DFT results

rev-vdW-DF2 run on Ni(CH3CH(CH2)CH3)Cl adsorbed on Al-terminated NiAl(100) finished: shortest bond from adsorbate Ni to surface Al = 2.36 Å, shortest bond from adsorbate Ni to surface Ni = 2.73 Å, shortest bond from adsorbate C to surface Al = 2.10 Å, shortest bond from adsorbate Cl to surface Al = 2.29 Å, Ni-C bond length within the adsorbate = 2.29 Å, longest C-C bond length within the adsorbate = 1.54 Å